{"compound": "CaCu2O3", "space_group": "Pmmn", "system": "Sb atom occupying a Ca lattice site (Sb_Ca), 1/8 substitution", "method": "r²SCAN", "remark": "doubtful", "substitution energy E_sub [eV]": 4.83}
{"compound": "Ta3Sn", "space_group": "Pm-3n", "system": "Mo substituting for Sn, 1 in 8", "method": "r²SCAN", "substitution energy E_sub [eV]": -0.11}
{"compound": "BaMgIn3", "space_group": "I-4m2", "system": "(100) surface, 9.5 Å film", "method": "GGA-PBEsol", "N(E) within ~0.2 eV of E_F [states/eV per atom]": 0.473}
{"compound": "Cu2ZnGeS2Te2", "space_group": "Fmm2", "method": "r²SCAN", "unit-cell edge length a [Å]": 7.925, "length of lattice vector b [Å]": 8.092, "lattice constant c [Å]": 11.30}
{"compound": "PdBr3", "space_group": "C2/m", "method": "r2SCAN+D3(BJ)", "average volume per atom [A^3/atom]": 26.5}
{"compound": "AgIn3Sn2S8", "space_group": "R3m", "system": "P atom occupying a Sn lattice site (P_Sn) (6-fold site), 1/4 substitution", "method": "r²SCAN", "substitution energy E_sub [eV]": 1.26}
{"compound": "Y4Sb3", "space_group": "I-43d", "system": "In substituting for Sb, 1 in 12", "method": "GGA-PBEsol", "substitution energy E_sub [eV]": 1.47}
{"compound": "Mg3Ru3Ga2B", "space_group": "P-62m", "method": "rMS-RPBEl", "N(E) within ~0.4 eV of E_F [states/eV per atom]": 0.534}
{"compound": "Ca3Cu7Mg2", "space_group": "R-3m", "method": "LDA", "remark": "doubtful: it includes the strain energy of another functional's geometry", "formation energy per atom [eV atom⁻¹]": -0.07}
{"compound": "TiPd2In(11-20)", "space_group": "P63/mmc", "system": "8.7 Å thick", "method": "GGA-PBEsol", "surface energy σ [J m⁻²]": 1.66}
{"compound": "Ba3MoO6", "space_group": "C2/m", "system": "P atom occupying an O lattice site (P_O) (4-fold site), 1/18 substitution", "method": "PBE0", "computed widest band gap in the vicinity of the Fermi level [eV]": 2.426, "computed E_gap (HOMO-LUMO) [eV]": 2.426, "M_tot per cell [Bohr magnetons]": 1, "largest local spin magnetic moment μ_spin [Bohr magnetons]": 0.513}
{"compound": "L12 TiRh3", "system": "Sc atom occupying a Ti lattice site (Sc_Ti), 1/8 substitution", "method": "HSE", "N(E) within ~0.4 eV of E_F [states/eV per atom]": 0.605}
{"compound": "Sc3Ni4P4", "space_group": "C2/m", "method": "HSE", "N(E) within ~0.4 eV of E_F [states/eV per atom]": 0.226}
{"compound": "Zr5NbFe3Zn3", "space_group": "Cmm2", "method": "PBEsol+DMFT", "computed E_g [eV]": 0.00}
{"compound": "Bi3TeSe3", "space_group": "P21/m", "method": "r2SCAN+SOC", "remark": "doubtful: it includes the strain energy of another functional's geometry", "formation energy per atom [eV atom⁻¹]": -0.21}
{"compound": "Fe5Al8", "space_group": "I-43m", "system": "Pd substituting for Fe (12-fold site), 1 in 10", "method": "LDA", "N(E) within ~0.4 eV of E_F [states/eV per atom]": 0.575, "spin polarization P close to the Fermi level [%]": -46.01, "M_tot per cell [Bohr magnetons]": 12.17, "largest local spin magnetic moment μ_spin [Bohr magnetons]": 1.734}